Simulation summary

harmonic transition-state theory on RPBE//rev-vdW-DF2 gives scission of surface-bound CH₃N(C)CH into surface-bound CH₃NC and CH on Rh(111) a log10 k_fwd (s⁻¹) at 200 °C of 5.7, a log10 k_fwd (s⁻¹) at 300 °C of 7.0, a log10 k_fwd (s⁻¹) at 400 °C of 7.9 and a log10 of the reverse reaction rate per site in s⁻¹ at unit coverages and 300 °C of -2.5.